DFT results

| crystal | case | functional | remark | ⁹¹Zr anisotropic hyperfine coupling constant b (A∥ = a + 2b) [MHz] |
|---|---|---|---|---|
| monoclinic ZrO2 | F incorporated on the O sublattice (FO), charge 0, spin 1/2, on the O site with 3 Zr at a mean 2.09 Å, about C1 symmetry, nucleus: Zr with 7 O at 2.06 to 2.25 Å, 3.41 Å from the atom with the most spin | r²SCAN on HSE06 geometries | hardly checked against measurements for such a metal; the orbital term is left out, and may be large; the isotropic part lacks core polarization; in a test radical the isotropic part was over 25% off the all-electron value | 1.23 |